Calculated properties

Within PBEsol, with HSE06's band energies, 2H-AlP (carriers: electrons) is found to have an electron mobility from full matrix elements, along the best axis of 400 cm²/(V s), an electron mobility in the basal plane, where the crystal is tetragonal, trigonal or hexagonal of 400 cm²/(V s), an electron mobility along c, where the crystal is tetragonal, trigonal or hexagonal of 130 cm²/(V s), a weighted electron mobility, the mobility times the density-of-states mass to the power 3/2 of 330 cm²/(V s), a momentum relaxation time of electrons of 57 fs and a size of the Seebeck coefficient with 10¹⁸ electrons per cm³, by that model of 440 μV/K.